Calculated properties

Compound  Symmetry  Theory  Bulk modulus [GPa]
La4ON3  Cmmm  DFT (r2SCAN)  133